{"formula": "Zn4SeSPo2", "sg": "I-4", "xc": "sX-LDA", "computed band gap [eV]": 1.07}